Simulation summary

## cubic Pd3TlH (No. 221), Ge substitutional on Tl, 1/7 substitution
r2SCAN meta-GGA results
lattice constant a: 4.077 angstrom
mean distance between the dopant and its 12 nearest neighbours: 2.819 angstrom
atomic volume change ΔΩ/Ω0: -1.408 %

## tetragonal SnGeSi4 (No. 119), neutral vacancy on the Si sublattice (next to 2 Ge and 2 Si), 30-atom supercell, referenced to the pure elements
DFT (PBEsol) results
E_form: 2.83 eV

## tetragonal YPdAl5 (No. 123), In substitutional on Pd, 1/4 substitution
DFT (PBEsol) results
electronic DOS in a window of about ±0.4 eV centered on the Fermi energy: 0.351 states/eV per atom

## In2GaAlAs4 (I-42m)
r2SCAN meta-GGA results
lattice constant a: 5.873 angstrom
lattice parameter c: 11.82 angstrom

## trigonal HfTi2SiC4 (No. 156), In substitutional on Ti (site 1 of 2), 1/8 substitution
PET-OMat-S (machine-learned potential) results
substitution energy: 3.27 eV

## IrCoPbO6 (P312), neutral F interstitial, 27-atom cell
DFT (PBEsol) results
electronic DOS in a window of about ±0.4 eV centered on the Fermi energy: 0.576 states/eV per atom

## monoclinic K2SrCd2O4 (No. 12), (010) facet, thickness t = 5.6 Å
r²SCAN+D3(BJ)-ATM results
EA: 2.12 eV

## tetragonal Pt3RhNi2Al6 (No. 107)
r²SCAN+rVV10 results
ΔHf: -0.90 eV/atom

## LiNbOsSn (F-43m), (110) surface, 13.4 Å film
HISS results
theoretical energy gap: 0.00 eV

## stannite-type Cu2ZnGeS4, vanadium substitutional on Zn, 1/4 substitution
MACE-MPA-0+D3(BJ) (machine-learned potential) results
substitution energy: 0.64 eV

## trigonal Ga5Al3Se4S4 (No. 156), neutral vacancy on the S sublattice (site 2 of 4), supercell size: 48 atoms
r²SCAN+D3(BJ) results
mean radial displacement of the defect's first coordination shell (positive outward): -0.255 angstrom
maximum host-atom displacement: 0.255 angstrom

## Ir4Ni (R-3m), (10-11) surface, 9.3 Å film
r2SCAN meta-GGA results
theoretical energy gap: 0.00 eV

## Ni2AuIn2 (P4/mbm), Hg substituting for In, 1 in 12
HSE06 hybrid DFT results
substitution energy: 0.86 eV

## PdSe6Cl2 (P21/c)
DD-r²SCANH results
theoretical widest gap in the density of states around EF: 2.053 eV
theoretical energy gap between occupied and unoccupied states: 2.053 eV

## monoclinic ZnN2H4Te (No. 4), neutral vacancy on the H sublattice (site 3 of 4), supercell size: 32 atoms
HSE06 hybrid DFT results
theoretical widest gap in the density of states around EF: 1.855 eV
theoretical energy gap between occupied and unoccupied states: 1.855 eV
total magnetic moment per cell: 1 μ_B

## Ni12CrGe5 (P-62m), far pair
r²SCAN+rVV10 results
electronic DOS in a window of about ±0.4 eV centered on the Fermi energy: 0.653 states/eV per atom
spin polarisation in the vicinity of the Fermi level: 12.72 %
total magnetic moment per cell: 8.21 μ_B
maximum site-projected spin moment: 2.996 μ_B
energy change ΔE on forming the pair from isolated defects: 0.118 eV